First-principles data

cubic intermetallic Zn2Gd (Fd-3m, #227) was studied in SCAN, where its magnetic moment per atom equals 0.00 Bohr magnetons per atom.
VAlF5 (Immm) was studied in LDA, where its magnetic moment per atom equals 0.43 Bohr magnetons per atom.
Within PBEsol+SOC, GdCuF6 (R-3m) (on the lattice of LaCuF6) is found to have a magnetic moment per atom of 1.12 Bohr magnetons per atom.
Within HISS, monoclinic intermetallic Ni3Ag2PtCu9 (Cm, #8) is found to have a magnetic moment per atom of 0.19 Bohr magnetons per atom.
Within r²SCAN, D03 Mn3Ga (Fm-3m) (remark: not the ground state) is found to have a magnetic moment per atom of 1.62 Bohr magnetons per atom. As measured, Mn3Ga (cubic D0_3, Fm-3m) has a saturation moment per atom of 0.133 μB (film, 300 K, on V-buffered MgO, possible atomic disorder).
Within HSE06, MnGeO4 (C2/m) is found to have a magnetic moment per atom of 0.50 Bohr magnetons per atom.
rhombohedral lead osmium fluoride PbOsF6 (R-3, #148) was studied in HSE06, where its magnetic moment per atom equals 0.25 Bohr magnetons per atom.
Within r²SCAN, tetragonal CoCu2Ca2O2S2 (I4/mmm, #139) (fixed Sr2Cu2CoO2S2 cell) is found to have a magnetic moment per atom of 0.24 Bohr magnetons per atom.
Within PBEsol, YTa4Mn5 (P4/mmm) is found to have a magnetic moment per atom of 0.09 Bohr magnetons per atom.
Co5AlCu (I4mm) (+0.8% biaxial strain in the (001) plane) was studied in PBEsol, where its magnetic moment per atom equals 0.92 Bohr magnetons per atom.
Within PBEsol, tetragonal barium cobalt arsenide BaCo6As2 (P4/mmm, #123) (+2.4% equibiaxial strain in (001), other strain components zero) is found to have a magnetic moment per atom of 0.86 Bohr magnetons per atom.
Within PBEsol+U+SOC, Pr2O2S (P-3m1) (+1.5% biaxial strain in the (11-20) plane, other dimensions held) is found to have a magnetic moment per atom of 0.77 Bohr magnetons per atom.